Simulation summary

Y-Sc-Ir-Pd compound Y5ScIr3Pd3 [Imm2]
functional: GGA-PBEsol
density of electronic states g(E) within roughly 0.4 eV on either side of the Fermi level: 0.504 states/eV per atom
arithmetic mean of the Voigt and Reuss shear moduli: 40.74 GPa
modulus of elasticity (Hill average): 110.3 GPa
Poisson's ratio (Voigt–Reuss–Hill average): 0.353
polycrystalline longitudinal sound velocity: 4.269 km/s
transverse sound velocity v_t of the polycrystalline aggregate: 2.033 km/s

C7Cr3Mo3N5W6 [P1], (001) in-plane biaxial strain of +1%
functional: HSE
density of electronic states g(E) within roughly 0.4 eV on either side of the Fermi level: 0.268 states/eV per atom
strain energy: 4.743 meV atom⁻¹
average in-plane stress (tensile positive): 7.886 GPa

Ir-In compound Ir2In5 [C2/c]
functional: GGA-PBEsol
density of electronic states g(E) within roughly 0.4 eV on either side of the Fermi level: 0.304 states/eV per atom
arithmetic mean of the Voigt and Reuss shear moduli: 30.21 GPa
modulus of elasticity (Hill average): 82.83 GPa
Poisson's ratio (Voigt–Reuss–Hill average): 0.371
polycrystalline longitudinal sound velocity: 3.620 km/s
transverse sound velocity v_t of the polycrystalline aggregate: 1.640 km/s

palladium scandium telluride Pd2ScTe3 [P-3m1]
functional: GGA-PBEsol
density of electronic states g(E) within roughly 0.4 eV on either side of the Fermi level: 0.512 states/eV per atom

Al2B4PSb5 [P3m1]
functional: TASK
density of electronic states g(E) within roughly 0.4 eV on either side of the Fermi level: 0.089 states/eV per atom

Mn-Pd-Ni compound MnPd3Ni12 [P4/mmm]
functional: r²SCAN
density of electronic states g(E) within roughly 0.4 eV on either side of the Fermi level: 1.000 states/eV per atom
spin polarization P close to the Fermi level: -69.70 %
arithmetic mean of the Voigt and Reuss shear moduli: 90.74 GPa
modulus of elasticity (Hill average): 236.4 GPa
elastic stiffness constant C11: 277.8 GPa
elastic stiffness constant C12: 165.9 GPa

Ni-In-Bi compound Ni3In2Bi [P6/mmm], P6/mmm site ordering, fraction of unlike pairs = 67%
functional: r²SCAN
remark: doubtful: a label or description may not fit the structure that was computed
density of electronic states g(E) within roughly 0.4 eV on either side of the Fermi level: 0.644 states/eV per atom
energy per atom referenced to the P-6m2 atomic arrangement: 28.32 meV atom⁻¹

ordered Hf0.5Zr0.5SeTe [P-3m1], (0001) in-plane biaxial strain of -0.5%
functional: r2SCAN+D3(BJ)
density of electronic states g(E) within roughly 0.4 eV on either side of the Fermi level: 0.178 states/eV per atom
strain energy: 0.544 meV atom⁻¹
average in-plane stress (tensile positive): -0.519 GPa

Ba-Zn-Hg-In compound Ba6Zn2HgIn3 [Immm], +6.75% shear, axes [010] and [100]
functional: GGA-PBEsol
density of electronic states g(E) within roughly 0.4 eV on either side of the Fermi level: 0.727 states/eV per atom
strain energy: 10.96 meV atom⁻¹
shear stress: 1.481 GPa

Nb-Mn-Pt-Al compound NbMnPt4Al2 [P4/mmm]
functional: HSE
remark: not the ground state
density of electronic states g(E) within roughly 0.4 eV on either side of the Fermi level: 0.299 states/eV per atom
spin polarization P close to the Fermi level: -8.54 %
maximum spin magnetic moment on a single atom: 4.304 μ_B

Nb-Ru-Al-Ni compound Nb3Ru6AlNi2 [Immm]
functional: GGA-PBEsol
density of electronic states g(E) within roughly 0.4 eV on either side of the Fermi level: 1.081 states/eV per atom

Pt-Ni compound Pt7Ni4 [P-1], (010) in-plane biaxial strain of -1%
functional: r²SCAN
density of electronic states g(E) within roughly 0.4 eV on either side of the Fermi level: 1.042 states/eV per atom
spin polarization P close to the Fermi level: -47.69 %
maximum spin magnetic moment on a single atom: 0.968 μ_B

hafnium titanium silicide HfTi2Si3 [C2]
functional: DFT-LDA
density of electronic states g(E) within roughly 0.4 eV on either side of the Fermi level: 0.432 states/eV per atom

Mg4Ag2Au4InGa [P2/m]
functional: GGA-PBEsol
density of electronic states g(E) within roughly 0.4 eV on either side of the Fermi level: 0.253 states/eV per atom

tungsten rhenium telluride WReTe4 [Pmmn]
functional: vdW-DF-cx
density of electronic states g(E) within roughly 0.4 eV on either side of the Fermi level: 0.351 states/eV per atom

Nb12InAl3 [Pmmm]
functional: DFT-LDA
density of electronic states g(E) within roughly 0.4 eV on either side of the Fermi level: 1.226 states/eV per atom

Ge2Pt2Ru5Si2 [P3m1], external pressure of 5 GPa
functional: GGA-PBEsol
density of electronic states g(E) within roughly 0.4 eV on either side of the Fermi level: 0.760 states/eV per atom

Ti-Co-Al compound Ti3Co5Al4 [Pmm2]
functional: AM05
density of electronic states g(E) within roughly 0.4 eV on either side of the Fermi level: 0.743 states/eV per atom
spin polarization P close to the Fermi level: -7.92 %
maximum spin magnetic moment on a single atom: 0.456 μ_B

NbS4Se4W3 [Imm2]
functional: HSE06+D3(BJ)
density of electronic states g(E) within roughly 0.4 eV on either side of the Fermi level: 0.208 states/eV per atom

LuNbSe4 [C2/c], +1% biaxial strain in the (001) plane
functional: GGA-PBEsol
density of electronic states g(E) within roughly 0.4 eV on either side of the Fermi level: 0.177 states/eV per atom
strain energy: 1.245 meV atom⁻¹
average in-plane stress (tensile positive): 0.905 GPa

calcium scandium manganese germanide CaScMn2Ge2 [P-3m1], two-up, one-down spin sequence
functional: GGA-PBEsol
density of electronic states g(E) within roughly 0.4 eV on either side of the Fermi level: 0.839 states/eV per atom
spin polarization P close to the Fermi level: -19.04 %
maximum spin magnetic moment on a single atom: 3.071 μ_B
energy relative to the solution from a ferromagnetic initial guess: 27.17 meV per Mn atom

BaSrHgGe [F-43m]
functional: DFT-LDA
density of electronic states g(E) within roughly 0.4 eV on either side of the Fermi level: 0.255 states/eV per atom

cobalt iron nitride CoFe3N4 [Amm2]
functional: MS1
density of electronic states g(E) within roughly 0.4 eV on either side of the Fermi level: 0.420 states/eV per atom

copper vanadium oxide CuVO3 [Im-3], (111) biaxial strain, ε_∥ = +1.6%, ε_⊥ = 0
functional: GGA-PBEsol
density of electronic states g(E) within roughly 0.4 eV on either side of the Fermi level: 0.590 states/eV per atom
strain energy: 6.974 meV atom⁻¹
average in-plane stress (tensile positive): 8.019 GPa